Computed values

Within scalar-relativistic PBE0, the Mn–Rb pair (neutral atoms, isolated) (lowest-energy electronic solution found, vs. two non-interacting atoms) (remark: not checked against measurements) is found to have an interaction energy (0.25 Å apart) of 9581.7 eV, an interaction energy (0.3 Å apart) of 6331.7 eV, an interaction energy (0.35 Å apart) of 4265.7 eV, an interaction energy (0.4 Å apart) of 2919.5 eV, an interaction energy (0.45 Å apart) of 2077.3 eV and an interaction energy (0.5 Å apart) of 1527.7 eV. the Ti–Xe pair (neutral atoms, isolated) (lowest-energy electronic solution found, vs. two non-interacting atoms) was studied in scalar-relativistic ωB97M-V (remark: not checked against measurements), where its interaction energy (1.2 Å apart) equals 86.65 eV, its interaction energy (1.3 Å apart) equals 60.94 eV, its interaction energy (1.4 Å apart) equals 43.07 eV, its interaction energy (1.5 Å apart) equals 30.38 eV, its interaction energy (1.6 Å apart) equals 21.38 eV and its interaction energy (1.8 Å apart) equals 10.67 eV. Within scalar-relativistic CCSD(T), the Ba–Hg pair (neutral atoms, isolated) (lowest-energy electronic solution found, vs. two non-interacting atoms) (remark: not checked against measurements) is found to have an interaction energy (1.8 Å apart) of 17.23 eV, an interaction energy (2 Å apart) of 9.289 eV, an interaction energy (2.2 Å apart) of 5.296 eV, an interaction energy (2.4 Å apart) of 3.039 eV, an interaction energy (2.6 Å apart) of 1.828 eV and an interaction energy (2.8 Å apart) of 1.077 eV. an isolated pair of neutral Xe and Pb atoms (lowest electronic state found, relative to the separate atoms) was studied in scalar-relativistic LDA (remark: not checked against measurements; lacks spin-orbit coupling, which matters here), where its interaction energy (1.2 Å apart) equals 166.2 eV, its interaction energy (1.3 Å apart) equals 112.4 eV, its interaction energy (1.4 Å apart) equals 77.30 eV, its interaction energy (1.5 Å apart) equals 53.77 eV, its interaction energy (1.6 Å apart) equals 37.65 eV and its interaction energy (1.8 Å apart) equals 18.52 eV. Within scalar-relativistic Hartree-Fock, the Ca–Xe pair (neutral atoms, isolated) (lowest-energy electronic solution found, vs. two non-interacting atoms) (remark: not checked against measurements) is found to have an interaction energy (1.2 Å apart) of 101.9 eV, an interaction energy (1.3 Å apart) of 74.46 eV, an interaction energy (1.4 Å apart) of 55.14 eV, an interaction energy (1.5 Å apart) of 41.30 eV, an interaction energy (1.6 Å apart) of 30.63 eV and an interaction energy (1.8 Å apart) of 17.08 eV. Within scalar-relativistic LDA, the Ga–Mo pair (neutral atoms, isolated) (lowest-energy electronic solution found, vs. two non-interacting atoms) (remark: not checked against measurements) is found to have an interaction energy (0.3 Å apart) of 8256.0 eV, an interaction energy (0.35 Å apart) of 5557.6 eV, an interaction energy (0.4 Å apart) of 3841.6 eV, an interaction energy (0.45 Å apart) of 2748.5 eV, an interaction energy (0.5 Å apart) of 2027.7 eV and an interaction energy (0.6 Å apart) of 1074.5 eV. Within scalar-relativistic r2SCAN, the H–Bi pair (neutral atoms, isolated) (lowest-energy electronic solution found, vs. two non-interacting atoms) (remark: not checked against measurements; lacks spin-orbit coupling, which matters here) is found to have an interaction energy (0.5 Å apart) of 151.5 eV, an interaction energy (0.6 Å apart) of 87.24 eV, an interaction energy (0.7 Å apart) of 52.62 eV, an interaction energy (0.8 Å apart) of 32.40 eV, an interaction energy (0.9 Å apart) of 19.81 eV and an interaction energy (1 Å apart) of 11.69 eV. Within scalar-relativistic CCSD(T), the P–Cu pair (neutral atoms, isolated) (lowest-energy electronic solution found, vs. two non-interacting atoms) (remark: not checked against measurements) is found to have an interaction energy (1.8 Å apart) of -1.120 eV and an interaction energy (2 Å apart) of -1.919 eV. Within scalar-relativistic MP2, an isolated pair of neutral Se and Hf atoms (lowest electronic state found, relative to the separate atoms) (remark: not checked against measurements; lacks spin-orbit coupling, which matters here) is found to have an interaction energy (1.8 Å apart) of 0.056 eV, an interaction energy (2 Å apart) of -4.138 eV and an interaction energy (2.2 Å apart) of -5.415 eV. an isolated pair of neutral Ge and Au atoms (lowest electronic state found, relative to the separate atoms) was studied in scalar-relativistic ωB97M-V (remark: not checked against measurements), where its interaction energy (1.4 Å apart) equals 30.21 eV, its interaction energy (1.5 Å apart) equals 17.93 eV, its interaction energy (1.6 Å apart) equals 10.07 eV, its interaction energy (1.8 Å apart) equals 1.858 eV, its interaction energy (2 Å apart) equals -1.337 eV and its interaction energy (2.2 Å apart) equals -2.389 eV. the Br–Cd pair (neutral atoms, isolated) (lowest-energy electronic solution found, vs. two non-interacting atoms) was studied in scalar-relativistic r2SCAN (remark: not checked against measurements), where its interaction energy (0.7 Å apart) equals 826.2 eV, its interaction energy (0.8 Å apart) equals 507.8 eV, its interaction energy (0.9 Å apart) equals 310.3 eV, its interaction energy (1 Å apart) equals 191.3 eV, its interaction energy (1.1 Å apart) equals 120.4 eV and its interaction energy (1.2 Å apart) equals 77.26 eV. Within scalar-relativistic ωB97M-V, the H–Sn pair (neutral atoms, isolated) (lowest-energy electronic solution found, vs. two non-interacting atoms) (remark: not checked against measurements) is found to have an interaction energy (0.25 Å apart) of 660.9 eV, an interaction energy (0.3 Å apart) of 447.9 eV, an interaction energy (0.35 Å apart) of 310.2 eV, an interaction energy (0.4 Å apart) of 219.2 eV, an interaction energy (0.45 Å apart) of 158.2 eV and an interaction energy (0.5 Å apart) of 116.7 eV. Within scalar-relativistic PBE0, the Li–Zr pair (neutral atoms, isolated) (lowest-energy electronic solution found, vs. two non-interacting atoms) (remark: not checked against measurements) is found to have an interaction energy (2.4 Å apart) of -0.620 eV. an isolated pair of neutral Sn atoms (lowest electronic state found, relative to the separate atoms) was studied in scalar-relativistic MP2 (remark: not checked against measurements), where its interaction energy (1.5 Å apart) equals 30.17 eV, its interaction energy (1.6 Å apart) equals 19.10 eV, its interaction energy (1.8 Å apart) equals 6.870 eV, its interaction energy (2 Å apart) equals 1.429 eV, its interaction energy (2.2 Å apart) equals -0.839 eV and its interaction energy (2.4 Å apart) equals -1.902 eV. Within scalar-relativistic MP2, an isolated pair of neutral As and Tl atoms (lowest electronic state found, relative to the separate atoms) (remark: not checked against measurements; lacks spin-orbit coupling, which matters here) is found to have an interaction energy (1.1 Å apart) of 138.9 eV, an interaction energy (1.2 Å apart) of 87.31 eV, an interaction energy (1.3 Å apart) of 55.32 eV, an interaction energy (1.4 Å apart) of 35.09 eV, an interaction energy (1.5 Å apart) of 22.09 eV and an interaction energy (1.6 Å apart) of 13.66 eV. Within scalar-relativistic LDA, the Cu–Sb pair (neutral atoms, isolated) (lowest-energy electronic solution found, vs. two non-interacting atoms) (remark: not checked against measurements) is found to have an interaction energy (1.3 Å apart) of 37.19 eV, an interaction energy (1.4 Å apart) of 22.50 eV, an interaction energy (1.5 Å apart) of 13.13 eV, an interaction energy (1.6 Å apart) of 7.074 eV, an interaction energy (1.8 Å apart) of 0.636 eV and an interaction energy (2 Å apart) of -1.930 eV. an isolated pair of neutral Ar and Te atoms (lowest electronic state found, relative to the separate atoms) was studied in scalar-relativistic Hartree-Fock (remark: not checked against measurements), where its interaction energy (0.25 Å apart) equals 9732.0 eV, its interaction energy (0.3 Å apart) equals 6464.4 eV, its interaction energy (0.35 Å apart) equals 4367.1 eV, its interaction energy (0.4 Å apart) equals 3073.3 eV, its interaction energy (0.45 Å apart) equals 2240.8 eV and its interaction energy (0.5 Å apart) equals 1685.9 eV. Within scalar-relativistic r2SCAN, the He–Si pair (neutral atoms, isolated) (lowest-energy electronic solution found, vs. two non-interacting atoms) (remark: not checked against measurements) is found to have an interaction energy (0.6 Å apart) of 66.43 eV, an interaction energy (0.7 Å apart) of 39.45 eV, an interaction energy (0.8 Å apart) of 23.59 eV, an interaction energy (0.9 Å apart) of 14.26 eV, an interaction energy (1 Å apart) of 8.750 eV and an interaction energy (1.1 Å apart) of 5.480 eV. Within scalar-relativistic ωB97M-V, the N–Te pair (neutral atoms, isolated) (lowest-energy electronic solution found, vs. two non-interacting atoms) (remark: not checked against measurements) is found to have an interaction energy (1 Å apart) of 66.67 eV, an interaction energy (1.1 Å apart) of 40.24 eV, an interaction energy (1.2 Å apart) of 22.90 eV, an interaction energy (1.3 Å apart) of 11.87 eV, an interaction energy (1.4 Å apart) of 5.083 eV and an interaction energy (1.5 Å apart) of 1.080 eV. the Mg–Lu pair (neutral atoms, isolated) (lowest-energy electronic solution found, vs. two non-interacting atoms) was studied in scalar-relativistic ωB97M-V (remark: not checked against measurements), where its interaction energy (0.6 Å apart) equals 673.8 eV, its interaction energy (0.7 Å apart) equals 390.1 eV, its interaction energy (0.8 Å apart) equals 240.9 eV, its interaction energy (0.9 Å apart) equals 157.4 eV, its interaction energy (1 Å apart) equals 105.9 eV and its interaction energy (1.1 Å apart) equals 72.29 eV. Within scalar-relativistic CCSD(T), an isolated pair of neutral V and Se atoms (lowest electronic state found, relative to the separate atoms) (remark: not checked against measurements) is found to have an interaction energy (1.6 Å apart) of 4.306 eV, an interaction energy (1.8 Å apart) of -1.210 eV and an interaction energy (2 Å apart) of -3.246 eV. the B–Hf pair (neutral atoms, isolated) (lowest-energy electronic solution found, vs. two non-interacting atoms) was studied in scalar-relativistic CCSD(T) (remark: not checked against measurements), where its interaction energy (0.15 Å apart) equals 10614.4 eV, its interaction energy (0.2 Å apart) equals 5842.9 eV, its interaction energy (0.25 Å apart) equals 3539.4 eV, its interaction energy (0.35 Å apart) equals 1562.6 eV, its interaction energy (0.4 Å apart) equals 1086.3 eV and its interaction energy (0.45 Å apart) equals 772.0 eV. the Na–Sc pair (neutral atoms, isolated) (lowest-energy electronic solution found, vs. two non-interacting atoms) was studied in scalar-relativistic PBE0 (remark: not checked against measurements), where its interaction energy (0.125 Å apart) equals 11452.7 eV, its interaction energy (0.15 Å apart) equals 8349.9 eV, its interaction energy (0.2 Å apart) equals 4809.0 eV, its interaction energy (0.25 Å apart) equals 3007.0 eV, its interaction energy (0.3 Å apart) equals 2021.1 eV and its interaction energy (0.35 Å apart) equals 1442.0 eV. the S–K pair (neutral atoms, isolated) (lowest-energy electronic solution found, vs. two non-interacting atoms) was studied in scalar-relativistic r2SCAN (remark: not checked against measurements), where its interaction energy (1 Å apart) equals 83.24 eV, its interaction energy (1.1 Å apart) equals 53.04 eV, its interaction energy (1.2 Å apart) equals 34.32 eV, its interaction energy (1.3 Å apart) equals 22.75 eV, its interaction energy (1.4 Å apart) equals 15.54 eV and its interaction energy (1.5 Å apart) equals 10.52 eV.